Crystal & Symmetry & Functional & Permittivity at 633 nm (ε1) & Permittivity at 633 nm (ε2) \\
\hline
TiPTe & Immm & r²SCAN & 12 & 16 \\